First-principles data

Within DFT-PBEsol, ilmenite CdO₃Sn (+1.5% axial strain along [11-20] at fixed cross-section) is found to have a strain energy of 2.323 meV/atom and a tension-positive uniaxial stress of 3.789 GPa.

cubic CaO₂ (Pa-3) was studied in DFT-r2SCAN, where its volume per atom equals 13.3 Å^3/atom.

Within DFT-r2SCAN, Mg2CdZn2O5 (I-4m2) is found to have an ε(0) of 7.8.

Within DFT-PBEsol, orthorhombic Cd₆Co₂Ni₃Rh (Immm) (remark: doubtful: two programs disagree under PBEsol) is found to have a spin polarisation of the electronic states near the Fermi level of -10.65 %.

trigonal ordered Cd₀.₂₅Hg₀.₂₅Zn₀.₅Se (P3m1) (constrained to the CdHgZn₂S₄ lattice) was studied in DFT-HSE06, where its computed electronic band gap equals 1.45 eV.

Within r²SCAN+rVV10, rhombohedral Ag₃Na₃Sb₂ (R-3m) (uniaxial strain ε = +1% along [0001]) is found to have a computed direct band gap of 0.884 eV.

rhombohedral ordered CaS₀.₅Se₀.₅ (R-3m) (biaxial ε∥ = -0.75%, (0001) plane) was studied in WC, where its computed electronic band gap equals 1.89 eV.

tetragonal SbTaTi (I4/mmm) was studied in r²SCAN+SOC, where its volume per atom equals 19.4 Å^3/atom.

Within Stillinger-Weber (force field), Cd4HgSe2Te3 (R3m) is found to have a GH of 21.82 GPa, a Young's modulus (Voigt–Reuss–Hill average) of 56.60 GPa, a single-crystal elastic constant C11 of 77.67 GPa, a single-crystal elastic constant C12 of 31.79 GPa, a single-crystal elastic constant C13 of 29.44 GPa and a single-crystal elastic constant C33 of 81.25 GPa.

orthorhombic GaHfMgZn (Pmmm) was studied in DFT-PBEsol, where its computed electronic band gap equals 0.00 eV.

Within DFT-PBEsol, tetragonal Ni₂PdPtSi₂ (P4mm) is found to have a room-temperature resistivity of 11.2 μΩ cm.

In the lab, Al2CdSe4 (defect chalcopyrite, I-4) shows a density of 4.54 g/cm³. Within DFT-r2SCAN, tetragonal Al₂CdSe₄ (I-42m) is found to have a D_calc of 4.433 g cm⁻³, a mean distance to the closest neighbouring atom of 2.448 Å, a lattice parameter a of 5.491 Å, a unit-cell parameter c of 11.98 Å and an avg. NN distance at the Cd site (4 neighbors) of 2.642 Å.

Ru4AlGa3 (Im-3m) was studied in DFT-r2SCAN, where its D_calc equals 9.893 g cm⁻³, its mean distance to the closest neighbouring atom equals 2.594 Å, its lattice parameter a equals 5.991 Å, its mean Al–neighbor distance (8 nearest neighbors) equals 2.594 Å and its mean Ga–neighbor distance (8 nearest neighbors) equals 2.594 Å.

Within DFT (LDA), monoclinic ordered CuGaS₀.₅Te₁.₅ (C2) (biaxial ε∥ = +1%, (001) plane) is found to have a computed direct band gap of 0.224 eV.

As measured, B (amorphous) has a smallest direct gap of 1.38 eV (film, from spectral dependence of imaginary permittivity, optical constants). Within DD-RSH-CAM, alpha-rhombohedral B (pressure: 2.5 GPa) is found to have a computed direct band gap of 2.456 eV.

Within MACE-MPA-0 (machine-learned potential), tetragonal Ca₄HgO₅ (I4/m) is found to have a GH of 50.09 GPa, a Young's modulus (Voigt–Reuss–Hill average) of 128.8 GPa, a single-crystal elastic constant C11 of 152.6 GPa, a single-crystal elastic constant C12 of 72.10 GPa, a single-crystal elastic constant C13 of 70.99 GPa and a single-crystal elastic constant C33 of 167.5 GPa.

chalcopyrite AgAlSe2 (I-42d) (+1% uniaxial strain along [100]) was studied in DFT-PBEsol, where its strain energy equals 0.266 meV/atom and its tension-positive uniaxial stress equals 0.357 GPa.

Within r²SCAN+D4, Rb2LaAgI6 (P-3m1) is found to have an electron effective mass of 0.75 m0.

cubic Cd₂La (Fd-3m) was studied in DFT-PBEsol, where its density of electronic states g(E) within roughly 0.2 eV on either side of the Fermi level equals 0.644 states/eV per atom, its GH equals 26.63 GPa, its Young's modulus (Voigt–Reuss–Hill average) equals 69.50 GPa, its single-crystal elastic constant C11 equals 99.78 GPa, its single-crystal elastic constant C12 equals 39.26 GPa and its single-crystal elastic constant C44 equals 24.45 GPa.

Within vdW-DF-C09, monoclinic CuGe₃NiO₈ (Cm) is found to have a net magnetization of 0.15 Bohr magnetons per atom.

rhombohedral BrHTeTi (R3m) was studied in RPA@r²SCAN, where its ΔHf equals -0.84 eV/atom.

tetragonal ordered Rb₀.₅K₁.₅S (P-4m2) was studied in PET-OMAD-S (machine-learned potential), where its single-crystal elastic constant C44 equals 8.13 GPa, its isotropic Poisson ratio (VRH) equals 0.288, its longitudinal wave speed cL in a polycrystal equals 3.817 km/s, its polycrystalline transverse sound velocity equals 2.082 km/s and its Debye temperature derived from elastic moduli equals 213.1 K.

Within DFT-PBEsol, rhombohedral InO₃Sb (R3m) is found to have a ΔHf of -1.41 eV/atom.

Within PET-OMAD-S (machine-learned potential), tetragonal ordered Ta₂.₅Nb₀.₅Rh (P-4m2) is found to have a volume per atom of 16.7 Å^3/atom.